When Br/β-Si₃N₄(0001) (6.0 NH₂ nm⁻², 6.0 NH nm⁻²) (adsorbate surface density 0.67 × 10¹⁸ m⁻²) is calculated with RPBE-D3//r2SCAN+rVV10 (remark: not checked against measurements; a self-trapped state could be lower; the gap nearly closes, so it's sensitive to the cell and method), the E_ads (negative for stable adsorption) is -1.17 eV and the energy of adsorption from half an isolated Br₂ molecule is -0.05 eV. When PH3 adsorbed on Si0.5Ge0.5(100)-(2×1), with one Cl on each dimer atom (coverage 0.82 per nm², intact) is calculated with r2SCAN+rVV10 (remark: not checked against measurements; one random arrangement of the alloy), the E_ads (negative for stable adsorption) is -0.15 eV. We ran RPBE-D3//r2SCAN+rVV10 on Zr(NEtMe)4 adsorbed on bare Ge(100), with buckled dimers (p(2×2)) (molecularly adsorbed at 0.39 per nm²) (remark: the same calculation in r2SCAN+rVV10 missed its lab check) and found that its E_ads (negative for stable adsorption) is -1.80 eV. We ran r2SCAN+rVV10 on Ta(110) with adsorbed H₂O and no other surface species or termination layer (molecularly adsorbed at 0.81 per nm²) (remark: this method missed its lab check; at best metastable, as a reacted form is lower in r2SCAN+rVV10) and found that its E_ads (negative for stable adsorption) is -0.88 eV. We ran r2SCAN+rVV10//rev-vdW-DF2 on F adatom on Rh(111) precovered with 23.8 B atoms per nm² (1.01 nm² surface supercell) (remark: the same calculation in rev-vdW-DF2 missed its lab check on clean surfaces; the surface itself rearranges; the layer has a lower arrangement that the search missed; the slab's lower magnetic state isn't used) and found that its adsorption energy (negative values indicate binding) is -5.96 eV and its ΔΔE_ads vs. clean surface (positive = weaker binding) is -2.21 eV. We ran r2SCAN+rVV10 on MoOCl₄ on amorphous SiO₂ with 4.1 Si-CH₃ groups/nm² (molecularly adsorbed at 0.69 per nm²) (remark: not checked against measurements; one small patch, and a learned potential made the glass) and found that its E_ads (negative for stable adsorption) is -0.54 eV. We ran r2SCAN+rVV10 on di-sec-butylamine adsorbed on hydroxylated α-Al2O3(0001), with 15.3 bridging OH per nm² (molecularly adsorbed at 0.73 per nm²) (remark: not checked against measurements) and found that its E_ads (negative for stable adsorption) is -0.93 eV. When Br₂ adsorbed on the hydroxylated monoclinic ZrO₂ (1̄11) surface (4.5 bridging OH/nm²) (molecularly adsorbed at 0.75 per nm²) is calculated with ωB97M-V//r2SCAN+rVV10 (remark: not checked against measurements; a bond of the surface opens), the E_ads (negative for stable adsorption) is -0.57 eV. We ran RPA+rSE@PBEsol//r2SCAN+rVV10 on acetic acid adsorbed on Si(111), with one H on each top Si atom (molecularly adsorbed at 0.87 per nm²) (remark: not checked against measurements; at best metastable, as a reacted form is lower in r2SCAN+rVV10) and found that its E_ads (negative for stable adsorption) is -0.23 eV. When trimethyl(pyrrolidino)silane adsorbed on bare TiN(100) (molecularly adsorbed at 0.86 per nm²) is calculated with rev-vdW-DF2 (remark: the same calculation in r2SCAN+rVV10 missed its lab check), the E_ads (negative for stable adsorption) is -0.98 eV. We ran optB88-vdW//rev-vdW-DF2 on adsorbed Al(CH₃)₃ on W(110) (remark: the same calculation in rev-vdW-DF2 missed its lab check; some starts fell apart, so it may be short-lived) and found that its adsorption energy (negative values indicate binding) is -1.76 eV and its formation energy, ΔE_form, using solid Al, CH₄ gas and H₂ gas as references is 0.07 eV. When adsorbed CO on Ru(101̄5) is calculated with optB88-vdW//rev-vdW-DF2 (remark: the same calculation in rev-vdW-DF2 missed its lab check), the adsorption energy (negative values indicate binding) is -2.03 eV and the formation energy w.r.t. CH₄(g) + H₂O(g) + H₂(g) is 0.60 eV. When SiCl₄ adsorbed on chlorinated m-HfO₂(1̄11) (2.3 nm⁻² terminal Cl, 6.9 nm⁻² bridging Cl) (molecularly adsorbed at 0.76 per nm²) is calculated with HSE06-D3//r2SCAN+rVV10 (remark: not checked against measurements), the E_ads (negative for stable adsorption) is -0.52 eV. We ran RPBE//rev-vdW-DF2 on C₂H₂ adsorbed on the I-precovered (3.2 nm⁻²), Al/Ni-terminated NiAl(110) surface (0.94 nm² surface supercell) (remark: the same calculation in rev-vdW-DF2 missed its lab check on clean surfaces) and found that its adsorption energy (negative values indicate binding) is -1.55 eV and its ΔΔE_ads vs. clean surface (positive = weaker binding) is -0.09 eV. When CH₃Cl(ads) on CoSi₂(110) with Co/Si termination is calculated with r2SCAN+rVV10//rev-vdW-DF2 (remark: the same calculation in rev-vdW-DF2 missed its lab check), the adsorption energy (negative values indicate binding) is -0.62 eV and the formation energy w.r.t. CH₄(g) + HCl(g) + H₂(g) is 0.32 eV. We ran rev-vdW-DF2//r2SCAN+rVV10 on atomic Cl adsorbed on GaN(10-10), with one F on each top Ga and one H on each top N (adsorbate surface density 1.01 × 10¹⁸ m⁻²) (remark: not checked against measurements) and found that its E_ads (negative for stable adsorption) is -0.40 eV and its energy of adsorption from half an isolated Cl₂ molecule is 1.01 eV.